According to transition-state theory on optB88-vdW//r2SCAN+rVV10, the reaction Mo(C6H6)2 → C12H11Mo* + H* (by C-H scission, on the surface's metal atoms) at a full inhibitor layer of bis(dimethylamino)dimethylsilane (bound by SiMe2(NMe2)2 → SiC4H12N* + C2H6N*; 1.1 per nm²) on clean TiN(100) (cell footprint 1.78 nm², gas pressure set to 10 Pa) (remark: not checked against measurements; a structure isn't fully relaxed; from a constrained structure, not a true saddle; with estimated vibrations) has a log10 of the reactive sticking probability at 250 °C of -14.9.
At the transition-state theory with Eckart tunneling on ωB97M-V//ωB97X-D3(BJ) level, the gas-phase protolysis Ga(C2H5)3 + N2H4 → Ga(NH2NH)(C2H5)2 + C2H6 (remark: this method missed its lab check on rates) shows a log₁₀ reaction probability per collision (100 °C, high-pressure limit) of -13.6, a log₁₀ reaction probability per collision (200 °C, high-pressure limit) of -12.0, a log₁₀ reaction probability per collision (300 °C, high-pressure limit) of -10.8 and a log₁₀ reaction probability per collision (400 °C, high-pressure limit) of -10.0.
According to transition-state theory on rev-vdW-DF2//r2SCAN+rVV10, the reaction C3H8ClSi* + H2 → SiMe3Cl + H* at a full inhibitor layer of chlorotrimethylsilane (bound by SiMe3Cl → SiC3H8Cl* + ½ H2; 1.9 per nm²) on clean (0001) surface of ruthenium (cell footprint 1.57 nm², gas pressure set to 10 Pa) (remark: r2SCAN+rVV10 missed its lab check on layers' densities and losses; a barrierless path may exist; a higher saddle may lie on the way; some of the layer's molecules broke further as it was packed; the reference surface relaxed to a lower form; the surface rearranged as it relaxed) has a log10 of the reactive sticking probability at 250 °C of -5.8.
According to transition-state theory on HSE06-D3(BJ)//r2SCAN+rVV10, the reaction O-H* + MoCl5 → O-MoCl4* + HCl at a full inhibitor layer of (dimethylamino)trimethylsilane (bound by SiMe3(NMe2) + H* → SiC3H9* + C2H7N; 2.8 per nm²) on Cu2O(100) with 5.6 bridging OH/nm² (model of native copper oxide) (cell footprint 1.43 nm², gas pressure set to 10 Pa) (remark: not checked against measurements; an unconfirmed saddle; with estimated vibrations) has a log10 of the reactive sticking probability at 400 °C of -14.6.
According to transition-state theory with Eckart tunneling on ωB97M-V//ωB97X-D3(BJ), the gas-phase proton-transfer reaction SiH3N(CH3)2 + N2H4 → SiH3NHNH2 + HN(CH3)2 (remark: this method missed its lab check on rates) has a log₁₀ reaction probability per collision (100 °C, high-pressure limit) of -18.7, a log₁₀ reaction probability per collision (200 °C, high-pressure limit) of -16.1, a log₁₀ reaction probability per collision (300 °C, high-pressure limit) of -14.3 and a log₁₀ reaction probability per collision (400 °C, high-pressure limit) of -13.0.
At the transition-state theory on optB88-vdW//r2SCAN+rVV10 level, the reaction [C5H7O2]* + Ru(EtCp)2 → EtCp* + [C5H7O2]Ru(EtCp)* (Ru(EtCp)2 = bis(ethylcyclopentadienyl)ruthenium) at a full inhibitor layer of acetylacetone (enol) (bound by Hacac + OH* → C5H7O2* + H2O; 3.6 per nm²) on amorphous Al2O3 with 7.2 OH per nm² (1.11 nm² cell, gas at 10 Pa) (remark: not checked against measurements; a surface atom is drawn up, over an unknown barrier; from a constrained structure, not a true saddle; one patch of a glass that a learned potential made; the slab has a lower form; with estimated vibrations) shows a log10 of the reactive sticking probability at 250 °C of -36.7.
According to transition-state theory on optB88-vdW//r2SCAN+rVV10, the reaction Mo(PhEt)2 → C16H19Mo* + H* (by C-H scission; Mo(PhEt)2 = bis(ethylbenzene)molybdenum) at a full inhibitor layer of 3-hexyne (bound by hexyne → C6H9* + ½ H2; 3.3 per nm²), less one molecule per cell, on clean (110) surface of molybdenum (cell footprint 1.54 nm², gas pressure set to 10 Pa) (remark: not checked against measurements; a structure isn't fully relaxed; with estimated vibrations) has a log10 of the reactive sticking probability at 250 °C of -2.8.
At the transition-state theory on ωB97M-V//r2SCAN+rVV10 level, the reaction OH* + aniline → NHPh* + H2O on hydroxylated (0001) surface of wurtzite ZnO with 5.6 bridging OH groups per nm² (cell footprint 1.08 nm², gas pressure set to 10 Pa) (remark: r2SCAN+rVV10 missed its lab check on sticking probabilities; no saddle was found; the polar slab has an unscreened field) shows a log10 of the reactive sticking probability at 250 °C of 0.0.
According to transition-state theory on HSE06-D3(BJ)//r2SCAN+rVV10, the reaction O-H* + Ta(NMe2)5 → O-Ta(NMe2)4* + HNMe2 (Ta(NMe2)5 = pentakis(dimethylamido)tantalum) on amorphous HfO2 with 6.7×10¹⁴ OH/cm² (cell footprint 1.19 nm², gas pressure set to 10 Pa) (remark: r2SCAN+rVV10 missed its lab check on sticking probabilities; a lower, reacted state exists; an upper limit; no saddle was found; one patch of a glass that a learned potential made) has a log10 of the reactive sticking probability at 250 °C of 0.0.
According to transition-state theory on ωB97M-V//r2SCAN+rVV10, the reaction O-H* + MoOCl4 → O-MoOCl3* + HCl on hydroxylated m-ZrO2(-111), bridging OH coverage 4.5 nm⁻² (cell footprint 1.33 nm², gas pressure set to 10 Pa) (remark: r2SCAN+rVV10 missed its lab check on sticking probabilities; a lower path may exist) has a log10 of the reactive sticking probability at 250 °C of 0.0.
At the transition-state theory with Eckart tunneling on ωB97M-V//ωB97X-D3(BJ) level, the bimolecular gas-phase abstraction step CH3 + SiBr4 → CH3Br + SiBr3 shows a log₁₀ reaction probability per collision (100 °C, high-pressure limit) of -15.9, a log₁₀ reaction probability per collision (200 °C, high-pressure limit) of -13.4, a log₁₀ reaction probability per collision (300 °C, high-pressure limit) of -11.7 and a log₁₀ reaction probability per collision (400 °C, high-pressure limit) of -10.5.
At the transition-state theory with Eckart tunneling on ωB97M-V//ωB97X-D3(BJ) level, the gas-phase reaction CH3CH2SH + cyclo[OSiH2OSiH2OSiH2OSiH2] → CH3CH2SSiH2OSiH2OSiH2OSiH2OH (second reactant: a molecular model of a siloxane ring of four Si; surface modeled: silica) (remark: not checked against measurements) shows a log₁₀ reaction probability per collision (100 °C, high-pressure limit) of -24.8, a log₁₀ reaction probability per collision (200 °C, high-pressure limit) of -21.0, a log₁₀ reaction probability per collision (300 °C, high-pressure limit) of -18.4 and a log₁₀ reaction probability per collision (400 °C, high-pressure limit) of -16.6.
At the transition-state theory on HSE06-D3(BJ)//r2SCAN+rVV10 level, the reaction O-H* + BCl3 → O-BCl2* + HCl on amorphous Si2N2O substrate exposing 1.7 NH2, 3.4 OH and 3.4 NH sites per square nanometer (cell footprint 1.18 nm², gas pressure set to 10 Pa) (remark: r2SCAN+rVV10 missed its lab check on sticking probabilities; a lower path may exist; a proton moves first, over the path's highest saddle; its edge-sharing tetrahedra may be unusually reactive; one patch of a glass that a learned potential made; the slab has a lower form) shows a log10 of the reactive sticking probability at 250 °C of 0.0.
According to transition-state theory on HSE06-D3(BJ)//r2SCAN+rVV10, the reaction O-H* + MoCl5 → O-MoCl4* + HCl on β-Si3N4(0001) with 6.0 × 10¹⁴ cm⁻² OH and 6.0 × 10¹⁴ cm⁻² NH (cell footprint 1.50 nm², gas pressure set to 10 Pa) (remark: r2SCAN+rVV10 missed its lab check on sticking probabilities; a higher saddle may lie on the way; the slab has a lower form) has a log10 of the reactive sticking probability at 250 °C of -4.6.
At the transition-state theory with Eckart tunneling on ωB97M-V//ωB97X-D3(BJ) level, the gas-phase abstraction Ir(acac)(cod) + OH → Ir(CH3C(O)CHC(CH2)O)(cod) + H2O (acac: acetylacetonate, cod: 1,5-cyclooctadiene) (remark: not checked against measurements; part of the path wasn't followed, so the barrier may be higher; overstated, as the saddle lies below the reactants) shows a log₁₀ reaction probability per collision (100 °C, high-pressure limit) of -1.4, a log₁₀ reaction probability per collision (200 °C, high-pressure limit) of -2.2, a log₁₀ reaction probability per collision (300 °C, high-pressure limit) of -2.7 and a log₁₀ reaction probability per collision (400 °C, high-pressure limit) of -2.9.
According to transition-state theory with Eckart tunneling on ωB97M-V//ωB97X-D3(BJ), the gas-phase protolysis Ru(C2H5)Cp(CO)2 + CH3OH → Ru(CH3O)Cp(CO)2 + C2H6 (remark: this method missed its lab check on rates) has a log₁₀ reaction probability per collision (100 °C, high-pressure limit) of -34.8, a log₁₀ reaction probability per collision (200 °C, high-pressure limit) of -28.7, a log₁₀ reaction probability per collision (300 °C, high-pressure limit) of -24.6 and a log₁₀ reaction probability per collision (400 °C, high-pressure limit) of -21.8.